r²SCAN gives tetragonal LaPdPtSb2 [P4/nmm] a L* of 76, a CIELAB a* of -5, a CIELAB yellow-blue coordinate b* of 4 and a C*ab of 6.
HSE gives Sr3Ga2HfO8 [P-3m1] a theoretical minimum direct energy gap of 5.16 eV, a theoretical SOC-corrected band gap of 5.13 eV and a theoretical spin-orbit-corrected direct band-gap energy of 5.14 eV.
r²SCAN gives tetragonal FePtAl2 [P4/mmm] a log-log slope of magnetic moment versus volume of 1.18 and a bulk modulus B of 173 GPa.
HSE gives NbWSe5 [P21/m] a theoretical electronic band gap of 0.00 eV.
r²SCAN predicts that orthorhombic Y2AuSi [Amm2] has an Y 4d orbital occupancy per atom of 2.0, an yttrium 4d band centre (filled states only, Fermi level at zero) of -2.37 eV, an Au 5d orbital occupancy per atom of 9.5, a gold 5d band centre (filled states only, Fermi level at zero) of -5.32 eV, a Si 3p orbital occupancy per atom of 3.4 and a silicon 3p band centre (filled states only, Fermi level at zero) of -2.25 eV.
r²SCAN predicts that orthorhombic MnInHfS3 [Cmcm] has a Vzz(Mn) of -5.08 ×10²¹ V/m², a Mn quadrupolar asymmetry parameter ηQ of 0.25, an absolute value of eQV_zz/h at the manganese nucleus of 40.5 MHz, a highest-frequency Mn NQR line of 12.0 MHz, a Vzz(In) of -7.95 ×10²¹ V/m² and an In quadrupolar asymmetry parameter ηQ of 0.66.
r²SCAN predicts that orthorhombic PdRuO4 [Cmmm] has an Im ε_inter at ħω = 0.5 eV of 5.6, an Im ε_inter at ħω = 0.75 eV of 7.6, an Im ε_inter at ħω = 1 eV of 16, an Im ε_inter at ħω = 1.25 eV of 12, an Im ε_inter at ħω = 1.5 eV of 14 and an Im ε_inter at ħω = 2 eV of 12.
HSE gives PdPuI6 [C2/m] a theoretical minimum direct energy gap of 0.85 eV.